Calculated properties

| compound | space group | system | method | remark | formation enthalpy [eV] |
|---|---|---|---|---|---|
| rhombohedral Sc4AgZn2Al | R-3m | neutral Al-site vacancy, vs. pure elements, 32 atoms/cell | optB88-vdW | doubtful: it includes the strain energy of another functional's geometry | 1.91 |
| tetragonal Hf4CuZn3 | P4/mmm | neutral Zn-site vacancy (site 1 of 2), vs. pure elements, 32 atoms/cell | r2SCAN meta-GGA | - | 1.92 |
| Ga3BNP3 | Amm2 | neutral Ga vacancy (next to 1 N), 32-atom cell, from the pure elements | DFT (PBEsol) | - | 3.26 |
| monoclinic ZrTa3Ir4Si4 | Pm | neutral Ir-site vacancy (site 3 of 4), vs. pure elements, 24 atoms/cell | PET-MAD-S 1.6 (machine-learned potential) | - | 2.87 |
| tetragonal HfNiAl5 | P4/mmm | neutral H in an interstitial position, vs. pure elements, 28 atoms/cell | vdW-DF2 | doubtful: it includes the strain energy of another functional's geometry | 0.40 |
| tetragonal TiWCo3Al3 | P-4m2 | neutral W on the Co site (next to 4 Al, 4 Co and 4 W), vs. pure elements, 32 atoms/cell | MACE-MPA-0 (machine-learned potential) | - | 0.50 |
| triclinic TiSn2PtSe8 | P1 | neutral Se self-interstitial, vs. pure elements, 24 atoms/cell | rVV10 | - | 1.29 |
| orthorhombic HgZnTe2 | Pna2_1 | neutral Te-site vacancy (site 1 of 2), vs. pure elements, 32 atoms/cell | HSE06 hybrid DFT | doubtful: it includes the strain energy of another functional's geometry | 1.93 |